{"formula": "S substituting for Si at the coincidence interface of tetragonal MoSi2(110) with Si-terminated 3C-SiC(111)", "case": "interfacial solute density of one atom per 0.71 nm², 4:9 surface cells in coincidence at 0.1°, SiC side strained by -2% and -2.3%", "xc": "r2SCAN meta-GGA", "remark": "this method missed its lab check; an idealized interface, with no sites tried inside the SiC", "Rice-Wang change in the work of separation per solute atom (negative if embrittling) (solute on the MoSi2 fracture surface) [eV]": -0.40, "change in the work of separation per area (solute on the MoSi2 fracture surface) [J/m²]": -0.09}
{"formula": "interstitial H at the coincidence interface of IrAl(110) with Ta-terminated WC-type TaN(0001)", "case": "interfacial solute density of one atom per 1.14 nm², 9:16 surface cells in coincidence at 5.9°, TaN side strained by -0.4% and -4.2%", "xc": "DFT (PBEsol)", "remark": "the same calculation in r2SCAN missed its lab check; an idealized interface, with no sites tried inside the TaN; the conductor would break within itself first", "Rice-Wang change in the work of separation per solute atom (negative if embrittling) (solute on the TaN fracture surface) [eV]": -1.38}
{"formula": "interstitial C at the coincidence interface of NiAl(110) with bcc Ta(110)", "case": "one solute atom per 0.70 nm², matched at 2:3 surface cells, rotated by 0°, Ta strained by 0.1% and 0.1%", "xc": "RPBE", "remark": "the same calculation in r2SCAN missed its lab check; an idealized interface, with no sites tried inside the Ta; the conductor would break within itself first", "Rice-Wang change in the work of separation per solute atom (negative if embrittling) (solute on the Ta fracture surface) [eV]": -0.60}
{"formula": "interstitial B at the metastable form of the coincidence interface of Al-terminated θ-CuAl2(001) with Ta-terminated WC-type TaN(0001)", "case": "interfacial solute density of one atom per 1.08 nm², 3:15 surface cells in coincidence at 15°, TaN side strained by 0.1% and -3.7%", "xc": "r2SCAN meta-GGA", "remark": "this method missed its lab check; an idealized interface, with no sites tried inside the TaN; the clean interface may be only metastable; the fracture surfaces are metastable; the host has moments that may be an artifact; the conductor would break within itself first", "Rice-Wang change in the work of separation per solute atom (negative if embrittling) (solute on the CuAl2 fracture surface) [eV]": 0.72, "change in the work of separation per area (solute on the CuAl2 fracture surface) [J/m²]": 0.11}
{"formula": "C at the coincidence interface of Mo(110) with TiN(001)", "case": "one solute atom per 0.84 nm², matched at 12:10 surface cells, rotated by 26.2°, TiN strained by -1.9% and -4.1%", "xc": "RPBE", "remark": "the same calculation in r2SCAN missed its lab check; an idealized interface, with no sites tried inside the TiN; the fracture surfaces are metastable", "Rice-Wang change in the work of separation per solute atom (negative if embrittling) (solute on the TiN fracture surface) [eV]": 3.45}
{"formula": "N at the Rh(111)/N-terminated TiN(111) coincidence interface", "case": "interfacial solute density of one atom per 1.00 nm², 16:13 surface cells in coincidence at 13.9°, TiN side strained by -0.4% and -0.4%", "xc": "RPBE", "remark": "the same calculation in r2SCAN missed its lab check; an idealized interface, with no sites tried inside the TiN", "Rice-Wang change in the work of separation per solute atom (negative if embrittling) (solute on the TiN fracture surface) [eV]": -1.08}
{"formula": "Ag in fcc Rh at the Σ = 11 symmetric tilt boundary, GB plane (113), rotation axis [1-10]", "case": "Γ = 1/0.84 atoms/nm²", "xc": "r2SCAN meta-GGA", "remark": "only its sign was checked against measurements", "Rice-Wang change in the work of separation per solute atom (negative if embrittling) (solute left where the cleavage finds it) [eV]": -1.01, "change in the work of separation per area (solute left where the cleavage finds it) [J/m²]": -0.19}
{"formula": "Si substituting for Al at the coincidence interface of NiAl(110) with Ta-terminated WC-type TaN(0001)", "case": "one solute atom per 1.51 nm², matched at 13:20 surface cells, rotated by 16.1°, TaN strained by 1.5% and -0.6%", "xc": "RPBE", "remark": "the same calculation in r2SCAN missed its lab check; an idealized interface, with no sites tried inside the TaN; the conductor would break within itself first", "Rice-Wang change in the work of separation per solute atom (negative if embrittling) (solute on the NiAl fracture surface) [eV]": 0.43}
{"formula": "interstitial B at the coincidence interface of Al3Sc(111) with O-terminated α-quartz SiO2(0001)", "case": "one solute atom per 0.87 nm², matched at 3:4 surface cells, rotated by 30°, SiO2 strained by 1.7% and 1.7%", "xc": "r2SCAN meta-GGA", "remark": "this method missed its lab check; an idealized interface, with no sites tried inside the SiO2; the partner has distorted; a lower structure may exist; the conductor would break within itself first; the fracture surfaces are metastable; the bare oxygen-rich face may have a lower form", "Rice-Wang change in the work of separation per solute atom (negative if embrittling) (solute on the Al3Sc fracture surface) [eV]": 0.67, "change in the work of separation per area (solute on the Al3Sc fracture surface) [J/m²]": 0.12}
{"formula": "As substituting for Si at the coincidence interface of B20 CoSi(001) with Ta-terminated WC-type TaN(0001)", "case": "interfacial solute density of one atom per 1.54 nm², 8:21 surface cells in coincidence at 0°, TaN side strained by -0.5% and -1.5%", "xc": "r2SCAN meta-GGA", "remark": "this method missed its lab check; an idealized interface, with no sites tried inside the TaN; the host has moments that may be an artifact; the interface was relaxed in a higher electronic state; the conductor would break within itself first", "Rice-Wang change in the work of separation per solute atom (negative if embrittling) (solute on the TaN fracture surface) [eV]": -1.26, "change in the work of separation per area (solute on the TaN fracture surface) [J/m²]": -0.13}
{"formula": "Al at the coincidence interface of Rh(111) with Si-terminated 3C-SiC(111)", "case": "one solute atom per 0.75 nm², matched at 4:3 surface cells, rotated by 30°, SiC strained by 0.7% and 0.7%", "xc": "RPBE", "remark": "the same calculation in r2SCAN missed its lab check; an idealized interface, with no sites tried inside the SiC; the conductor would break within itself first", "Rice-Wang change in the work of separation per solute atom (negative if embrittling) (solute on the Rh fracture surface) [eV]": -0.20}
{"formula": "Mn_Si substitutional defect at the (112) symmetric [1-10]-tilt grain boundary in C11b MoSi2", "case": "Γ = 1/0.82 atoms/nm²", "xc": "RPBE", "remark": "not checked against measurements", "Rice-Wang change in the work of separation per solute atom (negative if embrittling) (solute at its most stable site on either fracture surface) [eV]": 0.21}
{"formula": "Ru_Sc at the Σ5 (310)[001] STGB in L1₂ Al3Sc", "case": "Γ = 1/1.06 atoms/nm²", "xc": "DFT (PBEsol)", "remark": "not checked against measurements", "Rice-Wang change in the work of separation per solute atom (negative if embrittling) (solute left where the cleavage finds it) [eV]": 1.61}
{"formula": "Ni substituting for Al at the (101)[010] symmetric tilt grain boundary in θ-CuAl2", "case": "one solute atom per 0.92 nm²", "xc": "DFT (PBEsol)", "remark": "not checked against measurements; a lower structure of the clean boundary exists", "Rice-Wang change in the work of separation per solute atom (negative if embrittling) (solute at its most stable site on either fracture surface) [eV]": 0.70}
{"formula": "Ag at the Σ9 (114)[1-10] symmetric tilt grain boundary in bcc Mo", "case": "one solute atom per 0.84 nm²", "xc": "RPBE", "remark": "only its sign in r2SCAN was checked against measurements", "Rice-Wang change in the work of separation per solute atom (negative if embrittling) (solute left where the cleavage finds it) [eV]": -0.94}
{"formula": "B substituting for Si at the coincidence interface of tetragonal WSi2(110) with Si-terminated 3C-SiC(111)", "case": "interfacial solute density of one atom per 0.71 nm², 4:9 surface cells in coincidence at 0.2°, SiC side strained by -1.7% and -2.5%", "xc": "RPBE", "remark": "the same calculation in r2SCAN missed its lab check; an idealized interface, with no sites tried inside the SiC", "Rice-Wang change in the work of separation per solute atom (negative if embrittling) (solute on the WSi2 fracture surface) [eV]": -0.15}
{"formula": "indium impurity at the CSL Σ5 (310)[001] symmetric tilt boundary in fcc copper", "case": "Γ = 1/0.81 atoms/nm²", "xc": "DFT (PBEsol)", "remark": "only its sign in r2SCAN was checked against measurements", "Rice-Wang change in the work of separation per solute atom (negative if embrittling) (solute at its most stable site on either fracture surface) [eV]": -0.25}
{"formula": "P substituting for W at the (211) twin boundary in C11b WSi2", "case": "one solute atom per 0.85 nm²", "xc": "RPBE", "remark": "not checked against measurements", "Rice-Wang change in the work of separation per solute atom (negative if embrittling) (solute at its most stable site on either fracture surface) [eV]": -2.32}
{"formula": "interstitial N at the coincidence interface of tetragonal MoSi2(110) with Ti(0001)", "case": "one impurity atom per 0.71 nm², near-coincidence match of 4:9 surface cells, in-plane rotation 0.1°, misfit accommodated by straining the titanium 2.8% and 2.5%", "xc": "DFT (PBEsol)", "remark": "the same calculation in r2SCAN missed its lab check; an idealized interface, with no sites tried inside the Ti; the conductor would break within itself first", "Rice-Wang change in the work of separation per solute atom (negative if embrittling) (solute on the MoSi2 fracture surface) [eV]": 1.31}
{"formula": "Cl substituting for Co at the coincidence interface of Si-terminated CoSi2(111) with Ti(0001)", "case": "one impurity atom per 0.86 nm², near-coincidence match of 7:12 surface cells, in-plane rotation 10.9°, misfit accommodated by straining the titanium -2.2% and -2.2%", "xc": "DFT (PBEsol)", "remark": "the same calculation in r2SCAN missed its lab check; an idealized interface, with no sites tried inside the Ti; the partner has distorted; the fracture surfaces are metastable; a lower, rearranged form isn't counted; the interface was relaxed in a higher electronic state; the conductor would break within itself first", "Rice-Wang change in the work of separation per solute atom (negative if embrittling) (solute on the CoSi2 fracture surface) [eV]": -2.81}
{"formula": "interstitial C at the Σ11 symmetric tilt grain boundary (113)[1-10] in NiSi2 with the fluorite (CaF2) structure", "case": "Γ = 1/0.72 atoms/nm²", "xc": "RPBE", "remark": "not checked against measurements", "Rice-Wang change in the work of separation per solute atom (negative if embrittling) (solute left where the cleavage finds it) [eV]": -0.03}
{"formula": "O at the Ir/TiN coincidence phase boundary with (111) planes facing each other and Ti-terminated TiN", "case": "interfacial solute density of one atom per 1.02 nm², 16:13 surface cells in coincidence at 13.9°, TiN side strained by 0.8% and 0.8%", "xc": "DFT (PBEsol)", "remark": "the same calculation in r2SCAN missed its lab check; an idealized interface, with no sites tried inside the TiN; the conductor would break within itself first", "Rice-Wang change in the work of separation per solute atom (negative if embrittling) (solute on the Ir fracture surface) [eV]": -0.83}
{"formula": "interfacial H in the Mo(110)/N-TaN(0001) coincidence interface (N-terminated TaN, WC structure type)", "case": "interfacial solute density of one atom per 1.05 nm², 15:14 surface cells in coincidence at 0.4°, TaN side strained by 1.4% and -0.7%", "xc": "r2SCAN meta-GGA", "remark": "this method missed its lab check; an idealized interface, with no sites tried inside the TaN; the fracture surfaces are metastable", "Rice-Wang change in the work of separation per solute atom (negative if embrittling) (solute on the TaN fracture surface) [eV]": -1.05, "change in the work of separation per area (solute on the TaN fracture surface) [J/m²]": -0.16}
{"formula": "nitrogen at the coincidence interface of iridium (111) with silicon-terminated 3C-SiC(111)", "case": "interfacial solute density of one atom per 0.77 nm², 4:3 surface cells in coincidence at 30°, SiC side strained by 1.9% and 1.9%", "xc": "RPBE", "remark": "the same calculation in r2SCAN missed its lab check; an idealized interface, with no sites tried inside the SiC; the conductor would break within itself first; includes a transfer of charge that parted faces wouldn't have", "Rice-Wang change in the work of separation per solute atom (negative if embrittling) (solute on the SiC fracture surface) [eV]": -2.29}
{"formula": "Co at the coincidence interface of Cu(111) with β-Si3N4(0001)", "case": "one solute atom per 0.50 nm², matched at 9:1 surface cells, rotated by 0°, Si3N4 strained by -0.3% and -0.3%", "xc": "DFT (PBEsol)", "remark": "the same calculation in r2SCAN missed its lab check; an idealized interface, with no sites tried inside the Si3N4; the conductor would break within itself first; the fracture surfaces are metastable", "Rice-Wang change in the work of separation per solute atom (negative if embrittling) (solute on the Cu fracture surface) [eV]": 0.47}
{"formula": "O at the Ir Σ3 (112)[1-10] symmetric tilt GB (fcc)", "case": "Γ = 1/0.72 atoms/nm²", "xc": "DFT (PBEsol)", "remark": "only its sign in r2SCAN was checked against measurements", "Rice-Wang change in the work of separation per solute atom (negative if embrittling) (solute left where the cleavage finds it) [eV]": -3.05}
{"formula": "interstitial H at the Σ7 (321)[-111] symmetric tilt grain boundary in CsCl-type RuAl", "case": "one solute atom per 1.00 nm²", "xc": "DFT (PBEsol)", "remark": "not checked against measurements", "Rice-Wang change in the work of separation per solute atom (negative if embrittling) (solute at its most stable site on either fracture surface) [eV]": -0.62}
{"formula": "S substituting for Mo at the tetragonal MoSi2(110)/N-terminated TiN(111) coincidence interface", "case": "interfacial solute density of one atom per 0.71 nm², 4:9 surface cells in coincidence at 0.1°, TiN side strained by 0.9% and 0.6%", "xc": "RPBE", "remark": "the same calculation in r2SCAN missed its lab check; an idealized interface, with no sites tried inside the TiN; the fracture surfaces are metastable; a lower, rearranged form isn't counted", "Rice-Wang change in the work of separation per solute atom (negative if embrittling) (solute on the MoSi2 fracture surface) [eV]": -3.21}
{"formula": "Mo at the Ru(0001)/bilayer graphene coincidence interface", "case": "a single solute atom per 0.82 nm², 13:16 in-plane cell ratio, misoriented by 13.9°, graphene strained -1%/-1%", "xc": "rev-vdW-DF2", "remark": "the same calculation in r2SCAN missed its lab check; an idealized interface, with no sites tried inside the graphene", "Rice-Wang change in the work of separation per solute atom (negative if embrittling) (solute on the graphene fracture surface) [eV]": 6.86}
{"formula": "F at the Ir(111)/bilayer graphene coincidence interface", "case": "a single solute atom per 0.83 nm², 13:16 in-plane cell ratio, misoriented by 13.9°, graphene strained -0.5%/-0.5%", "xc": "RPBE+D4", "remark": "the same calculation in r2SCAN missed its lab check; an idealized interface, with no sites tried inside the graphene", "Rice-Wang change in the work of separation per solute atom (negative if embrittling) (solute on the Ir fracture surface) [eV]": -1.15}
{"formula": "Ru at the Mo/β-Si3N4 coincidence phase boundary, (110) plane of Mo against (0001) plane of β-Si3N4", "case": "interfacial solute density of one atom per 1.05 nm², 15:2 surface cells in coincidence at 19.5°, Si3N4 side strained by 3.6% and 1.5%", "xc": "RPBE", "remark": "the same calculation in r2SCAN missed its lab check; an idealized interface, with no sites tried inside the Si3N4; the fracture surfaces are metastable", "Rice-Wang change in the work of separation per solute atom (negative if embrittling) (solute on the Mo fracture surface) [eV]": 0.65}
{"formula": "NiSi (MnP prototype), (101) twin boundary, F interstitial", "case": "Γ = 1/1.01 atoms/nm²", "xc": "RPBE", "remark": "not checked against measurements; the fracture surfaces are metastable", "Rice-Wang change in the work of separation per solute atom (negative if embrittling) (solute at its most stable site on either fracture surface) [eV]": -2.78}